Fe₄Zn₃, (001) film, approximately 10 Å thick, {100} in cubic notation, with silver replacing the outermost zinc by PBEsol+DMFT → highest long-lived on-site d-electron moment in the paramagnetic (PM) phase 2.039 Bohr magnetons, max. instantaneous d moment 2.478 Bohr magnetons
Ir₂CoNi (100) (space group I-4m2), 5.4 Å slab by PBEsol+DMFT → highest long-lived on-site d-electron moment in the paramagnetic (PM) phase 1.136 Bohr magnetons, max. instantaneous d moment 1.742 Bohr magnetons, mass enhancement m*/m 1.880
Fe₁₁Co₅ (space group P4/mmm), neutral point defect Vac_Fe (site 1 of 4), 32 atoms per supercell by PBEsol+DMFT → highest long-lived on-site d-electron moment in the paramagnetic (PM) phase 2.363 Bohr magnetons, max. instantaneous d moment 2.663 Bohr magnetons
trimanganese silicide (space group Fm-3m), point defect Cu_Si, 1/8 substitution by PBEsol+DMFT → highest long-lived on-site d-electron moment in the paramagnetic (PM) phase 3.028 Bohr magnetons, max. instantaneous d moment 3.313 Bohr magnetons
MnPt14Pd (space group P4/mmm), neutral Pt vacancy (site 4 of 5), 32-atom cell by PBEsol+DMFT → highest long-lived on-site d-electron moment in the paramagnetic (PM) phase 3.967 Bohr magnetons, max. instantaneous d moment 4.066 Bohr magnetons
TiNbO₄ (space group I4₁md) by PBEsol+DMFT → highest long-lived on-site d-electron moment in the paramagnetic (PM) phase 0.289 Bohr magnetons, max. instantaneous d moment 1.432 Bohr magnetons, mass enhancement m*/m 1.326
Sr2FeAuO6 (space group R-3) by PBEsol+DMFT (remark: not the ground state) → highest long-lived on-site d-electron moment in the paramagnetic (PM) phase 4.405 Bohr magnetons, max. instantaneous d moment 4.475 Bohr magnetons
MoPt₂Si₃ (space group Pmc2₁) by PBEsol+DMFT → highest long-lived on-site d-electron moment in the paramagnetic (PM) phase 0.072 Bohr magnetons, max. instantaneous d moment 1.679 Bohr magnetons
Co3Ga2Al (space group P4/mmm) by PBEsol+DMFT → highest long-lived on-site d-electron moment in the paramagnetic (PM) phase 0.221 Bohr magnetons, max. instantaneous d moment 1.373 Bohr magnetons
Mn₃FeP₂ (space group Pmc2₁), neutral point defect Vac_Mn (15-fold site), 24 atoms per supercell by PBEsol+DMFT → highest long-lived on-site d-electron moment in the paramagnetic (PM) phase 2.426 Bohr magnetons, max. instantaneous d moment 2.882 Bohr magnetons
LaYMn4Si4 (space group P4/mmm), Re substituting for Mn, 1 in 12 by PBEsol+DMFT → highest long-lived on-site d-electron moment in the paramagnetic (PM) phase 2.530 Bohr magnetons, max. instantaneous d moment 2.949 Bohr magnetons
Nb₃CoC₄ (space group Pm-3m) by PBEsol+DMFT → highest long-lived on-site d-electron moment in the paramagnetic (PM) phase 0.419 Bohr magnetons, max. instantaneous d moment 1.634 Bohr magnetons, mass enhancement m*/m 1.324
PdNiIn₄ (space group Fmmm), neutral point defect Vac_Pd, 24 atoms per supercell by PBEsol+DMFT → highest long-lived on-site d-electron moment in the paramagnetic (PM) phase 0.055 Bohr magnetons, max. instantaneous d moment 0.962 Bohr magnetons
Mn2As, (110) film, about 8 Å thick by PBEsol+DMFT → highest long-lived on-site d-electron moment in the paramagnetic (PM) phase 3.160 Bohr magnetons, max. instantaneous d moment 3.415 Bohr magnetons
LaScRu₂O₆ (space group R3) by PBEsol+DMFT → highest long-lived on-site d-electron moment in the paramagnetic (PM) phase 0.771 Bohr magnetons, max. instantaneous d moment 1.451 Bohr magnetons, mass enhancement m*/m 2.352
BaPdO₃ (11-20) (space group P6₃mc), 5.7 Å slab by PBEsol+DMFT → highest long-lived on-site d-electron moment in the paramagnetic (PM) phase 0.000 Bohr magnetons, max. instantaneous d moment 1.109 Bohr magnetons